Compound & Symmetry & Case & Method & Remark & Result \\
\hline
InGaAs2 & - & recoiling In atom, CuAu-ordered zinc blende structure, bonded to 4 As, 144-atom cell at 0 K, kicked about 3° off [111], 2° from pointing at a bonded neighbour, on a line that passes 0.1 Å from the As atom 2.6 Å ahead, one trajectory after a recoil of 10.9 eV & PBEsol on r2SCAN geometries & not checked against measurements & potential energy over the perfect crystal's (at the trajectory's highest frame) 7.74 eV \\
tungsten diselenide & - & recoil event initiated on the selenium sublattice, 2H polytype, bonded to 3 W, 150-atom cell at 0 K, r2SCAN+rVV10 lattice, recoil about 3° off [0001] and 47° from a bonded neighbour, impact parameter 0.2 Å to the Se atom 3.3 Å ahead, single trajectory at 42.8 eV recoil energy & PBEsol on r2SCAN geometries & not checked against measurements & potential energy over the perfect crystal's (at the trajectory's highest frame) 30.56 eV \\
BN & F-43m & recoiling B atom, bonded to 4 N, 184-atom cell at 0 K, kicked along [-1 -0.72 0.65], 11° from pointing at a bonded neighbour, on a line that passes 0.3 Å from the N atom 1.5 Å ahead, one trajectory after a recoil of 35.7 eV & PBEsol on r2SCAN geometries & not checked against measurements & potential energy over the perfect crystal's (at the trajectory's highest frame) 25.70 eV \\
magnesium oxide & Fm-3m & recoil event initiated on the oxygen sublattice, PKA coordinated by 6 Mg, 184-atom supercell, 0 K, recoil direction [0.63 1 -0.58], 40° from the direction to a bonded neighbor, impact parameter 0.9 Å with the Mg atom 3.5 Å ahead, single trajectory, PKA energy 81 eV & PBEsol on r2SCAN geometries & not checked against measurements & potential energy over the perfect crystal's (at the trajectory's highest frame) 50.34 eV \\
InGaZnO4 & - & recoiling O atom, layered, Ga/Zn-ordered structure, axes b < a < c, bonded to 2 Ga and 2 Zn, 182-atom cell at 0 K, kicked about 3° off [-100], 58° from pointing at a bonded neighbour, on a line that passes 0.5 Å from the Ga atom 3.9 Å ahead, one trajectory after a recoil of 24.8 eV & r2SCAN molecular dynamics & may be off, as a trajectory didn't conserve energy well & potential energy over the perfect crystal's (at 27.81 fs) 10.47 eV; potential energy over the perfect crystal's (at 41.12 fs) 12.16 eV; potential energy over the perfect crystal's (at 62.54 fs) 14.51 eV; potential energy over the perfect crystal's (at 94.19 fs) 16.88 eV; potential energy over the perfect crystal's (at 138.45 fs) 15.03 eV; potential energy over the perfect crystal's (at 207.8 fs) 15.19 eV \\
disilicon dinitride oxide & - & recoil event initiated on the oxygen sublattice, sinoite lattice with c < b < a, 2-fold Si-coordinated site, cell size 200 atoms, temperature 0 K, [-0.15 1 0.99] knock-on, 64° off the vector to a bonded neighbour, O atom 3.3 Å ahead with a lateral offset of 0.7 Å, one simulation with 15.7 eV transferred to the struck atom & r2SCAN molecular dynamics & - & potential energy over the perfect crystal's (at 2.45 fs) 0.51 eV; potential energy over the perfect crystal's (at 4.09 fs) 1.21 eV; potential energy over the perfect crystal's (at 5.74 fs) 1.95 eV; potential energy over the perfect crystal's (at 8.3 fs) 3.41 eV; potential energy over the perfect crystal's (at 12.88 fs) 7.33 eV; potential energy over the perfect crystal's (at 18.48 fs) 10.39 eV \\
aluminum antimonide & F-43m & recoil event initiated on the antimony sublattice, 4-fold coordinated by Al, 144 atoms in the cell, 0 K, knock-on direction ≈3° from [100] and 52° from an outward bond vector, Al atom 4.7 Å ahead and 2.0 Å off that line, one run with recoil energy 13.1 eV & PBEsol on r2SCAN geometries & not checked against measurements & potential energy over the perfect crystal's (at the trajectory's highest frame) 9.30 eV \\
molybdenum disulfide & - & recoil event initiated on the sulfur sublattice, 2H polytype, bonded to 3 Mo, 150-atom cell at 0 K, r2SCAN+rVV10 lattice, recoil about 3° off [0001] and 47° from a bonded neighbour, impact parameter 0.2 Å to the S atom 3.1 Å ahead, single trajectory at 32.6 eV recoil energy & RPBE on r2SCAN geometries & not checked against measurements & potential energy over the perfect crystal's (at the trajectory's highest frame) 23.68 eV \\
silicon carbide & P63mc & recoil event initiated on the carbon sublattice, 4H phase, one MD run in a 192-atom cell at 0 K, primary knock-on atom at one of the nonequivalent lattice sites with 4 silicon neighbours, launched with 97.2 eV roughly 3° from [0001] and 68° from head-on with a bonded atom, its line of flight missing the silicon atom 3.1 Å ahead by 0.2 Å & r2SCAN molecular dynamics & - & potential energy over the perfect crystal's (at 269.82 fs) 40.69 eV; potential energy over the perfect crystal's (at 405.03 fs) 32.99 eV \\
antimony telluride & - & recoil event initiated on the antimony sublattice, tetradymite structure, PKA bonded to 6 Te, 140-atom supercell at 0 K, r2SCAN+rVV10 lattice, recoil along [-1 0.13 0.87 0.07], 18° from the nearest bond direction, impact parameter 0.9 Å with the Te atom 2.8 Å ahead, single trajectory at 32.6 eV recoil energy & PBEsol on r2SCAN geometries & not checked against measurements & potential energy over the perfect crystal's (at the trajectory's highest frame) 17.13 eV \\
gallium phosphide & F-43m & recoil event initiated on the phosphorus sublattice, E_PKA = 15.7 eV, one run, T = 0 K, 144 atoms, CN = 4 (Ga), initial velocity ≈3° off [110] and 33° off the PKA→bonded neighbor vector, impact parameter b = 0.2 Å to P 3.9 Å ahead & PBEsol on r2SCAN geometries & not checked against measurements & potential energy over the perfect crystal's (at the trajectory's highest frame) 11.60 eV \\
gallium nitride & P63mc & recoil event initiated on the nitrogen sublattice, WZ, PKA coordinated by 4 Ga, 192 atoms, 0 K, [-0.37 1 -0.63 0.32] recoil, 20° to a PKA→bonded neighbor vector, impact parameter b = 0.7 Å for Ga 1.8 Å downrange, single run, E_PKA = 29.7 eV & PBEsol on r2SCAN geometries & not checked against measurements; may depend on the k-points and the cell's size & potential energy over the perfect crystal's (at the trajectory's highest frame) 21.56 eV \\